DFT results

Experimentally, undoped LiNbO3 (R3c) has an optical gap of 3.79 eV. At the r2SCAN+rVV10 level, Cu substituting for Li in ferroelectric lithium niobate (1 in every 8 substituted) shows a calculated widest DOS gap near the Fermi level EF of 1.620 eV and a calculated ε(lowest unoccupied) − ε(highest occupied) of 1.620 eV.
According to DFT-HSE06, RbBeF3 (P212121, orthorhombic) has a calculated Eg^dir of 8.909 eV.
At the DFT-r2SCAN level, a neutral Zr-on-Ca antisite in CaY2ZrP4 (P2/m) (32-atom cell) shows a density of electronic states g(E) within roughly 0.4 eV on either side of the Fermi level of 0.170 states/eV per atom.
At the DFT-r2SCAN level, Bi substituting for Mo (3-fold site) in HfMoCN (P31m, trigonal) (1 in every 9 substituted) shows a density of electronic states g(E) within roughly 0.4 eV on either side of the Fermi level of 0.301 states/eV per atom.